Computed values

| Compound | Symmetry | Case | Theory | Calculated band gap Eg [eV] |
|---|---|---|---|---|
| SnPtS4 | P3m1 | -0.8% uniaxial strain along [11-20] | LDA | 0.5 |